ωB97M-V/SMD//B3LYP-D4 run on aqueous In–P oxidation reaction between Br2 and the In(OH)2(H2O)–PH2 molecular cluster model of InP, 3 extra explicit H2O, [etchant] = 1 M, multistep oxidation pathway (remark: this method missed its lab check; no saddle was found, so a constrained structure stands in for it; includes the metal's uptake of water; the metal may hold too few waters) finished: electronic energy of the first transition state relative to the separated reactants (P-Br forms and Br-Br breaks) = -62.1 kJ/mol, E_elec of the P–Br bond-forming transition state TS2 relative to the sum of the isolated reactant energies = -248.4 kJ mol⁻¹
RPBE run on interfacial Sb in the Cu(111)/N-TiN(111) coincidence interface (N-terminated TiN), one impurity atom per 0.66 nm², near-coincidence match of 4:3 surface cells, in-plane rotation 30°, misfit accommodated by straining TiN -2.4% and -2.4% (remark: not checked against measurements; an idealized interface, with no sites tried inside the TiN) finished: minimum segregation energy over all sites, relative to a substitutional site in bulk Cu (negative if bound) = 0.06 eV
HSE run on h-BN (P6_3/mmc, No. 194), pair made of Al substituting for B and a N vacancy, at the measured lattice, charge 0, spin 1/2, about C2 symmetry, nucleus: N with 3 B at 1.43 to 1.47 Å, 1.43 Å from the atom with the most spin, mean of 2 alike finished: ¹⁴N HFC principal value Aii (lowest in magnitude) = 12.9 MHz, ¹⁴N A-tensor eigenvalue of intermediate magnitude = 14.2 MHz, A(¹⁴N) principal value (largest in magnitude) = 20.5 MHz, core-polarization correction to the ¹⁴N Fermi-contact hyperfine coupling = -1.14 MHz
DD-r2SCAN run on α-Al2O3 (R-3c), La on Al's site next to Y on Al's site, in its lowest form at each charge (remark: not checked against measurements) finished: P_min (q = 0), lowest principal value of the elastic dipole tensor Pij (P > 0 for expansion) = 31.4 eV, intermediate eigenvalue of the elastic dipole tensor in charge state 0 (positive for lattice expansion) = 61.8 eV, largest principal value of the elastic dipole tensor in charge state 0 (positive for lattice expansion) = 65.1 eV
DD-RSH-CAM run on magnesium zinc selenide MgZnSe2 (P-4m2, No. 115), K substituting for Zn, ordered phase of the alloy finished: minimum K–Se interatomic distance in charge state -1 = 2.91 Å, K displacement from the ideal lattice site, charge state -1 = 0.06 Å
HSE06 ΔSCF run on nitrided SiO2 layer on the basal faces of 4H-SiC, O atom (bonded to 2 Si at 1.63 to 1.64 Å with an angle of 119°; 3.6 Å from the defect's centre; 0.9 Å into the amorphous SiO2 from the interface at the Si face (0001) of 4H-SiC) at interstitial H (charge -1; 3.1 Å into the amorphous SiO2 from the interface at the Si face (0001) of 4H-SiC) in a stack (remark: atoms' shifts narrowly missed their lab check; one small model of the interface) finished: oxygen 1s binding energy minus its average over the interior of the amorphous SiO2 lacking the defect = -1.33 eV
r²SCAN run on NiAl (CsCl prototype), Σ3 (111)[1-10] symmetric tilt grain boundary, Mg on Ni site, A = 0.57 nm² per solute (remark: not checked against measurements) finished: energy change on moving the solute from a substitutional site in bulk NiAl to the most stable segregation site = -0.32 eV
rev-vdW-DF2 run on Co(0001) surface reaction iPr-MeAMD(ad) + HCOOH(ad) → H(iPr-MeAMD)(ad) + HCOO(ad), HiPr-amd: N,N'-diisopropylacetamidine, iPr-amd: N,N'-diisopropylacetamidinate (remark: this method missed its lab check) finished: barrier height from the separately adsorbed reactants = 0.40 eV
transition-state theory on HSE06-D3(BJ) on r2SCAN+rVV10 geometries run on one S atom on suspended monolayer h-BN containing a six-atom single-ring pore edged by 6 atoms, each terminated with one H (remark: not checked against measurements; bonds of the sheet break open; the atom probably desorbs more easily than it passes; rough, by a factor of ten or more; no tunnelling) finished: base-10 logarithm of the through-sheet barrier-crossing rate in s⁻¹ (from the landing position, 25 °C) = -24.8, base-10 logarithm of the through-sheet barrier-crossing rate in s⁻¹ (from the landing position, 400 °C) = -4.1
GGA-PBEsol run on beryllium telluride BeTe (F-43m, No. 216), under [100] uniaxial tensile stress (remark: past the first instability in r2SCAN) finished: σ_true (tension, ε = 45%) = 24.7 GPa, σ_true (tension, ε = 47.5%) = 24.3 GPa, σ_true (tension, ε = 50%) = 22.5 GPa
DD-r2SCAN run on hafnium zirconium oxide HfZrO4 (Pc, No. 7), pair made of Al substituting for Hf and Ti substituting for Hf, atomically ordered alloy, global-minimum geometry for each charge state q (remark: the pair may not be bound; the supercell may bias an open shell's anisotropy; not checked against measurements) finished: lowest principal elastic dipole moment at charge -3 and EF = Ev (positive sign: defect expands the lattice) = -0.3 eV, intermediate principal double-force moment of the defect (elastic dipole, positive = expansive), charge -3, Fermi level at the top of the valence band = 2.9 eV, highest principal component of the elastic dipole tensor, P_max (charge state -3, Fermi level at the valence band maximum, positive for expansion of the host) = 12.0 eV
r2SCAN+rVV10 run on otherwise H-covered 2×1 surface of 3C-SiC(001), reaction SiH4(g) → SiH3* + H* (dissociative adsorption) at the two atoms of one dimer (bare Si and bare Si), surface cell area 1.52 nm² finished: R(Si-Si) in the transition-state geometry, new bond = 3.07 Å, d(H–Si) at the TS (bond formed) = 1.59 Å, d(Si–H) at the TS (bond cleaved) = 1.80 Å, νi(TS), lower bound = 260 cm⁻¹